Calculated properties

## interstitial-type H defect near the interface of a monoclinic HfO2(001) layer on non-crystalline SiO2, on the a-SiO2 side, 0.5 Å from interface 1, bonds: 1 O at charge +1, 2 Hf at charge -1
r2SCAN meta-GGA results
remark: one site in one model; a metastable level in HSE06; the H stays a proton, with its electrons on the stack's own atoms; its depth differs with its charge; the same calculation in HSE06 missed its lab check
CTL (0/-1) relative to the m-HfO2 VBM: 1.76 eV